Calculated properties

At the DFT-LDA level, a neutral tungsten-on-molybdenum antisite defect (W_{Mo}) (6-fold site) in W5Mo5Ge6 (P1) (32 atoms per supercell, pure elements as reference) (remark: doubtful: it includes the strain energy of another functional's geometry) shows a formation enthalpy of 0.43 eV. According to r²SCAN+SOC, a neutral tantalum-on-niobium antisite defect (Ta_{Nb}) (next to 4 Mo and 4 Nb) in TaNb2Mo3 (Pmma) (24-atom simulation cell) has a near-Fermi-level density of states (DOS, window half-width ≈ 0.4 eV) of 0.726 states/eV per atom. According to r2SCAN meta-GGA, the Hf2WTiO8 (010) surface (Cmm2) (10.1 Å thick layer) has a WF of 3.91 eV. At the r²SCAN+rVV10 level, molybdenum-site rhodium (Rh_{Mo}) in 3R-molybdenum(IV) sulfide (R3m) (Rh doping level: 14.3%) (remark: doubtful: the moment doesn't fit the electron count, so bands are partly filled on this k-mesh) shows a net spin magnetic moment per cell of 1.11 μB and a maximum local spin moment of 0.286 μB. According to TASK, a neutral N interstitial in Ca3InN3 (Cmcm) (28-atom cell) has a net spin magnetic moment per cell of 1 μB. At the DFT (PBEsol) level, the Ta5Nb3 (110) surface (P4/mmm) (11.6 Å thick layer) shows a surface energy per unit area of 2.47 J m-2. According to r2SCAN meta-GGA, S substituting for Te in Sr4BiTe3 (Pm-3m) (1 in 12) has an energy of substitution of -0.44 eV. At the r2SCAN meta-GGA level, GaB4As3PSb (P1) shows a mean atomic volume of 15.6 Å3/atom. According to r2SCAN meta-GGA, Ga substituting for Al (next to 10 Al and 3 Co) in Co2Al5 (P63/mmc) (1 in 20) has a lattice parameter a of 7.610 Å, a c of 7.523 Å, an average bond length at the dopant site (13 nearest neighbors) of 2.797 Å and a lattice volume change on a per-atom basis of 0.039 %. At the HSE06 hybrid DFT level, the (11-20) surface of Rh3Sn4 (R-3m) (10.2 Å film) shows a WF of 4.41 eV. At the r2SCAN meta-GGA level, a neutral cadmium-on-potassium antisite defect (Cd_{K}) (6-fold site) in K2Cd3SnP4 (P1) (30-atom simulation cell) shows a mean outward relaxation of the nearest neighbours around the defect of -0.087 Å and a maximum displacement of a host atom from its unrelaxed position of 0.240 Å. At the DFT (PBEsol) level, the TiSiC2 (100) surface (P-4m2) (4.8 Å thick layer) shows a surface energy per unit area of 2.20 J m-2.